Computed values

[r²SCAN+rVV10] clean (100) surface of germanium with p(2×2) ordering of buckled dimers, surface Ge atom (bonded to 3 Ge, and to O of the adsorbate; 0.7 Å below the adsorbate-free surface's top heavy atom) beside intact adsorbed MeOH, areal coverage of 0.78 per square nanometer: shortest bond length Ge-Ge = 2.47 Å, longest bond length Ge-Ge = 2.55 Å, bond length Ge-O (to the adsorbate) = 2.13 Å